Computed values

Crystal  Symmetry  Functional  Atomic volume [A^3/atom]
tetragonal HfZrN2O  I4mm, no. 107  DFT-PBEsol  17